Computed values

MgS [No. 194]
functional: DFT (r2SCAN)
magnetic moment: 0.00 μB/atom

Ir2Pt3P10 [No. 14]
functional: DFT (r2SCAN)
κ_lat along the a axis at 300 K from the phonon Boltzmann equation in r2SCAN: 35.87 W/m·K
component of the lattice thermal conductivity tensor along b at 300 K (DFT-r2SCAN, BTE): 50.23 W/m·K
c-axis κ_lat at 300 K from first-principles Boltzmann transport (r²SCAN): 47.49 W/m·K
mean free path above which phonons carry half of the heat at 300 K (Boltzmann transport, r²SCAN): 250.9 nm
Tr(κL)/3 of the isotopically pure material at 300 K (BTE, r2SCAN functional): 45.12 W/m·K
4-phonon to total scattering rate ratio for heat-carrying modes (phonon BTE, r2SCAN, 300 K): 1.9 %

KNa2AlF6 [R3]
functional: DFT (r2SCAN)
magnetic moment: 0.00 μB/atom

CuB3SeS3 [No. 12]
functional: DFT (r2SCAN)
remark: without LO-TO splitting
highest-frequency Γ mode without LO–TO splitting: 976 1/cm